Calculated properties

InGaTe [P3m1, No. 156], (11-20) slab, 8.3 Å thick by r2SCAN meta-GGA -> mean distance to the closest neighbouring atom 2.827 Å, separation of the film's two opposite outermost atomic planes 6.512 Å, minimum nearest-neighbour distance 2.790 Å
Li2TeS3 [P21/c], (010) surface, 11.3 Å film by GGA-PBEsol -> mean distance to the closest neighbouring atom 2.400 Å, separation of the film's two opposite outermost atomic planes 9.478 Å, minimum nearest-neighbour distance 2.282 Å
Au2InSn [R3m], (11-20) surface, 7.9 Å film by GGA-PBEsol -> mean distance to the closest neighbouring atom 2.750 Å, separation of the film's two opposite outermost atomic planes 5.404 Å, minimum nearest-neighbour distance 2.691 Å
HfZrSnSe6 [R3, No. 146], 2D slab, thickness of 2 layers by HSE06+D3 -> mean distance to the closest neighbouring atom 2.676 Å, out-of-plane distance between the outermost atoms 9.566 Å, mean layer spacing 6.428 Å